optB88-vdW on rev-vdW-DF2 geometries run on pristine Al(111), ordered monolayer of the alcohol C4H10O (R-OH → RO* + ½ H2, R = butyl), coverage 3.63 molecules nm⁻², 1 per surface cell (remark: not checked against measurements; noisy by about 0.05 eV) finished: work function of the uncoated surface = 4.23 eV
optB88-vdW on rev-vdW-DF2 geometries run on bare TiN(100), ordered monolayer of the sulfonic acid C4H10O3S (R-SO3H → RSO3* + ½ H2, R = butyl), 3.2 molecules per nm², 2 per cell (remark: not checked against measurements; noisy by about 0.05 eV) finished: work function of the uncoated surface = 3.19 eV
optB88-vdW on rev-vdW-DF2 geometries run on pristine Ir(111), ordered monolayer of the carboxylic acid C12H25NO2 (R-COOH → RCOO* + ½ H2, R = 11-aminoundecyl), coverage 3.93 molecules nm⁻², 1 per surface cell (remark: not checked against measurements; noisy by about 0.05 eV) finished: work function of the uncoated surface = 5.77 eV
rev-vdW-DF2 run on pristine RuO2(110), ordered monolayer of the thiol C4H10S (R-SH → RS* + H*, R = butyl, H* on a surface anion), coverage 5.1 molecules nm⁻², 2 per surface cell (remark: not checked against measurements; r2SCAN+rVV10's magnetism here may be an artefact) finished: work function of the uncoated surface = 5.68 eV